formula; space group; functional; remark; result
Y2Sc2BCl5; C2/m; r2SCAN; -; "field gradient Vzz (B) -0.30 ×10²¹ V/m²; field gradient's asymmetry (B) 0.37; quadrupole coupling size (B) 0.291 MHz; highest NQR line (B) 0.149 MHz"
Sc2Mg8Ag; P4/mmm; r2SCAN; -; "width of hyperbolic range 0.00 eV; mean interband ε2 from 800 to 2500 nm 41"
SrIr4P3; P4/mmm; r2SCAN; -; volume 16.9 Å³ per atom
KBeCl3; C2/m; r²SCAN+rVV10; -; volume 23.4 Å³ per atom
PtRhTe3; R-3m; r²SCAN+rVV10; metallic, and in good metals electrons carry most of the heat; "bulk over shear modulus 2.62; longitudinal sound speed 3.14 km/s; transverse sound speed 1.58 km/s; mean sound speed 1.77 km/s; Debye temperature 184 K; minimum lattice thermal conductivity 0.43 W/(m K)"
AgTe5; Cm; r²SCAN+rVV10; -; "electrons per atom (filled shells, Ag 4d) 9.9; band centre from the Fermi level (filled shells, Ag 4d) -3.95 eV; electrons per atom (filled shells, Te 5s) 1.9; band centre from the Fermi level (filled shells, Te 5s) -11.12 eV; electrons per atom (filled shells, Te 5p) 4.1; band centre from the Fermi level (filled shells, Te 5p) -2.78 eV"
FeSnOS; P4/nmm; HSE06; -; calculated least direct gap 1.12 eV
K(H3PO4)(H2PO4); P21/c; r2SCAN; -; "elastic constant (C11) 31.4 GPa; elastic constant (C12) 10.6 GPa; elastic constant (C13) 14.6 GPa; elastic constant (C22) 25.7 GPa; elastic constant (C23) 11.6 GPa; elastic constant (C33) 38.8 GPa"
Sr2PdZrO6; P21/c; r2SCAN; -; distance to the next valence band 0.00 eV
wolframite-type InTaO4; -; r2SCAN; -; "electrons per atom (filled shells, In 5s) 0.5; band centre from the valence band top (filled shells, In 5s) -4.91 eV; electrons per atom (filled shells, In 5p) 0.7; band centre from the valence band top (filled shells, In 5p) -3.33 eV; electrons per atom (filled shells, Ta 5d) 2.3; band centre from the valence band top (filled shells, Ta 5d) -3.35 eV"
BiIrS; Pca21; r²SCAN shifted to the HSE06 gap; -; "refractive index at 589 nm (along a) 5.26; refractive index at 589 nm (along b) 5.42; refractive index at 589 nm (along c) 5.06"
Li6AuSn; R-3m; r2SCAN; -; "electrons per atom (filled shells, Au 5d) 9.9; band centre from the Fermi level (filled shells, Au 5d) -4.47 eV; electrons per atom (filled shells, Sn 5s) 1.6; band centre from the Fermi level (filled shells, Sn 5s) -7.11 eV; electrons per atom (filled shells, Sn 5p) 4.1; band centre from the Fermi level (filled shells, Sn 5p) -1.62 eV"
CrW3O12; P1; r2SCAN; -; cohesive energy with spin-orbit coupling 5.86 eV/atom
Mg2GaGe; P21/m; r2SCAN; -; "colour CIELAB (L*) 78; colour CIELAB (a*) -2; colour CIELAB (b*) -9; colour CIELAB (C*) 9"
YMg2Cu2; I4/mmm; r2SCAN; -; bulk modulus 67 GPa
Li2LaNpTe4; P2/m; r²SCAN+rVV10; -; calculated band gap 1.02 eV